First-principles data

Within r2SCAN meta-GGA, the (11-20) surface of RaCd2As2 in P-3m1 (4.5 Å film) is found to have an electron affinity of 2.8 eV. A nanosheet of trigonal V2CS2 in P-3m1 (2 monolayers) was studied in r2SCAN meta-GGA, where its DOS within ~0.2 eV of E_F equals 0.326 states/eV per atom. Within DFT (PBEsol), iron substituting for rhodium in hexagonal TiRh3 in P63/mmc (1 out of 18) is found to have a substitutional energy of 0.7 eV. Ba2AuN2 in C2/c was studied in HSE06 hybrid DFT, where its DOS within ~0.2 eV of E_F equals 0.374 states/eV per atom. Within r2SCAN meta-GGA, the neutral hydrogen interstitial in orthorhombic In13Bi3 in Amm2 (Bi-rich limit, 32-atom supercell) (remark: doubtful: it includes the strain energy of another functional's geometry) is found to have an E_form of 0.6 eV. Within r2SCAN meta-GGA, indium substituting for yttrium in tetragonal Y2MnS4 in I41/amd (1 out of 8) is found to have a total spin magnetic moment of the cell of 20 μ_B and a largest single-site spin moment (m_max) of 4.430 μ_B. Within Hartree-Fock, monoclinic Pb2CN2Br2 in C2/m is found to have a calculated band gap of 8.7 eV. Gallium substituting for silicon (site 2 of 3) in tetragonal ordered Sn0.1875Si0.3125Ge0.5 in I-4 (1 out of 10) was studied in HSE06 hybrid DFT (remark: doubtful: it includes the strain energy of another functional's geometry), where its substitutional energy equals 0.3 eV.